Cd4Zn2S5Te [P3m1], at 1 GPa by DFT-PBE => ΔV/V<sub>0</sub> -1.799 %